{"compound": "atom of iodine bound to the silicon-terminated (101̄2) face of TaSi₂ already covered with 9.2 chlorine atoms per square nanometer", "system": "1.53 nm² surface supercell", "method": "rev-vdW-DF2", "remark": "this method missed its lab check on clean surfaces; the surface itself rearranges; the layer has a lower arrangement that the search missed; may include a further rebuilding of the surface; the layer is metastable", "chemisorption or physisorption energy (negative if bound) [eV]": -1.40, "coverage-induced change in adsorption energy from the clean surface (positive if weaker) [eV]": 1.38}
{"compound": "thermal ABC-type ALD of Mo₅Si₃ (A = Mo(C₆H₆)₂, B = SiCl₄, C = H₂) on Si-terminated Mo₅Si₃(110)", "system": "doses: 10 Pa for 2 s then 100 Pa for 10 s then 100 Pa for 10 s, with 5 s purges", "method": "a mean-field microkinetic model on r2SCAN+rVV10//rev-vdW-DF2 (worse than guessing on published processes)", "remark": "this model missed its lab check; the model has no sink for the precursor's carbon, so any that stays limits growth; no growth of Mo5Si3; that may be false, as this functional puts deposition too far uphill; the lack of growth may be false, as a ligand can't leave in the model", "net Mo growth per cycle at 100 °C [atoms/nm²]": 0.00, "net Si growth per cycle at 100 °C [atoms/nm²]": 0.00, "net Mo growth per cycle at 200 °C [atoms/nm²]": 0.00, "net Si growth per cycle at 200 °C [atoms/nm²]": 0.00, "net Mo growth per cycle at 300 °C [atoms/nm²]": 0.00, "net Si growth per cycle at 300 °C [atoms/nm²]": 0.00}
{"compound": "hydroxylated (1̄11) surface of monoclinic HfO₂ with 2.3 terminal and 2.3 bridging OH groups per nm²", "system": "Si atom (in C2H6ClSi; bonded to 2 C and Cl, and to O of the surface) of reacted SiMe2Cl2 (split into C2H6ClSi (on Hf and O) and Cl (on Hf)), at a coverage of 0.76/nm²", "method": "PBEsol ΔSCF on r2SCAN+rVV10 geometries", "remark": "its lab check passed, but had no case like this; other products may be lower", "Si 2p3/2 binding energy (referenced to the vacuum level of the adsorbate-free surface, calibrated to one measured line) [eV]": 106.54}
{"compound": "amorphous mixed oxide of indium, gallium and zinc in the atomic proportions 2:1:2", "system": "O atom (bonded to 1 In, 1 Ga and 1 Zn; 2.65 Å from the defect) at an O vacancy with one H 2.3 Å away (charge -1; as H on metal; the missing O was bonded to 2 In and 1 Zn; the metals nearest to the vacant site are In at 1.6 Å, In at 1.8 Å, Zn at 2.3 Å, Zn at 2.8 Å and Zn at 3.3 Å)", "method": "HSE06 on r2SCAN geometries", "remark": "such values missed their lab check; a learned potential made the glass; metals trap two of the electrons, and in HSE06 such forms are almost never as stable as charge +1", "¹⁷O quadrupolar coupling constant C_Q [MHz]": 4.67}
{"compound": "gas-phase ligand exchange between NiCl₂ and Al(C₂H₅)₃ to form Ni(C₂H₅)Cl and Al(C₂H₅)₂Cl", "method": "ωB97M-V//ωB97X-D3(BJ)", "remark": "not checked against measurements", "H(products) − H(reactants) at 298 K [kJ mol⁻¹]": -27.5, "reaction Gibbs energy ΔrG at 100 °C and 1 bar [kJ mol⁻¹]": -27.7, "reaction Gibbs energy ΔrG at 200 °C and 1 bar [kJ mol⁻¹]": -28.6, "reaction Gibbs energy ΔrG at 300 °C and 1 bar [kJ mol⁻¹]": -29.6, "reaction Gibbs energy ΔrG at 400 °C and 1 bar [kJ mol⁻¹]": -30.6}
{"compound": "gaseous NbPhF4⁻", "system": "doublet, anion of: tetrafluoro(phenyl)niobium", "method": "ωB97X-D3(BJ)", "ZPVE [eV]": 2.677}
{"compound": "monoclinic ZrO₂", "system": "Au-for-Zr substitution (Au_{Zr}), total spin moment of 1 μB in the -2 charge state and 0 μB in the -3 charge state, with a metastable structure in the -2 charge state", "method": "r2SCAN meta-GGA", "remark": "it has rearranged away from the named sites; this method missed its lab check", "(2-/3-) level relative to the valence band maximum [eV]": 2.18, "(2-/3-) level's depth below the conduction band minimum [eV]": 1.97}
{"compound": "reaction Ti(CH3CH(CH3)O)4* → Ti(CH3CH(CH3)O)3(CH3C(CH3)O)* + H* on Si-terminated C54-TiSi2(111) precovered with 3.3 N(CH3)2 per nm²", "system": "1.82 nm² surface supercell", "method": "rev-vdW-DF2", "remark": "this method missed its lab check on clean surfaces' barriers", "Ea from the adsorbed reactant [eV]": 1.77, "ETS relative to the gas-phase reactant [eV]": 0.91}